Pca2_1 Hf₀.₅Zr₀.₅O₂ (100) slab in vacuum (8 cation layers), polar axis c, Hf and Zr in alternate planes, with 2 H2O taken up on each face per 26 Å² cell by r²SCAN+rVV10 (remark: not checked against measurements; sensitive to the arrangement of H) => vacuum level at the polarization's positive face minus that at its negative face -0.43 eV, change in ionisation energy from the bare film (from the bulk band edge, mean of both faces) -1.65 eV
Pca2_1 ZrO₂ (011) slab in vacuum (8 cation layers), polar axis c, with 3 × (O replaced by NH) on each face per 38 Å² cell by PBEsol on r²SCAN+rVV10 geometries (remark: not checked against measurements; it may have no barrier to the lower form; sensitive to the arrangement of H; only metastable) => vacuum level at the polarization's positive face minus that at its negative face -0.93 eV
polar o-HfO₂ (011) (bulk Pmn2_1, free-standing slab, 5 cation layers), indexed on a 3.4 × 5.1 × 3.8 Å cell, with 2 H2O taken up on each face per 43 Å² cell, faces named by its polarization as cut by r²SCAN on r²SCAN+rVV10 geometries (remark: not checked against measurements; the film left that phase as it relaxed, and what it became depends on the search; sensitive to the arrangement of H) => vacuum level at the polarization's positive face minus that at its negative face 0.40 eV